Simulation summary

monoclinic hafnium dioxide, rhodium at an interstitial site (Rh_i), spin state with total moment 0 μB for defect charge +3 and 1 μB for defect charge +2 by DD-r²SCAN (remark: a lower electronic state was found; the host also self-traps holes; such values missed their lab check) → vertical hole photoionization energy of the defect in charge state +3 3.93 eV
polar orthorhombic (Pca21) ZrO2 with Y on 12.5% of the cation sites and Mo on 6.25% of the cation sites, stress-free, one quasi-random Zr26Y4Mo2O64 cell by HSE (remark: not checked against measurements) → unit-cell edge length a 5.335 angstrom, b lattice parameter 5.096 angstrom, cell length c 5.116 angstrom
otherwise hydrogen-covered silicon (001)-(2×1) surface, reaction GeH3* + H* → GeH2* + H2(g) (elimination from an adsorbed fragment; the group's H leaves with the other site's H) at neighbouring atoms of two dimers in one row (Ge-GeH3 and Ge-H), A = 2.36 nm² per surface cell by r²SCAN+rVV10 → d(H–H) at the TS (bond formed) 0.77 angstrom, R(Ge-H) in the transition-state geometry, shorter of the two bonds broken 2.50 angstrom, TS bond length of the longer of the two Ge–H bonds that are cleaved 2.53 angstrom, lower bound on the TS imaginary frequency 211 cm⁻¹
HCHO on the 2×1 Si(100) surface, each dimer half OH- and half H-terminated, with the OH ends all on one side of the row, adsorbed as the whole molecule, 0.85 per square nanometre by rev-vdW-DF2//r²SCAN+rVV10 (remark: not checked against measurements; at best metastable, as a reacted form is lower in r2SCAN+rVV10) → adsorbate binding energy E_b (more negative = stronger binding) -0.50 eV